## BaGa2O4 (Ama2, #40), neutral barium vacancy, 42-site supercell
r²SCAN+rVV10 results
net spin moment of the cell: 2 μB
largest spin moment on one atom: 0.716 μB